{"formula": "Sn2Au4AgBa", "sg": "R-3m, #166", "xc": "DFT (r2SCAN)", "shear modulus G [GPa]": 15.6, "E-modulus [GPa]": 43.2, "Poisson ratio (ν)": 0.39, "calculated density [g/cm3]": 11.1, "hydrostatic bulk modulus [GPa]": 62.3, "universal anisotropy index A^U": 3.9}
{"formula": "Sc5Sb4As", "sg": "I4/mmm, #139", "xc": "DFT (r2SCAN)", "avg. Bader charge (Sc) [e]": 1.60, "avg. Bader charge (Sb) [e]": -1.57, "avg. Bader charge (As) [e]": -1.73}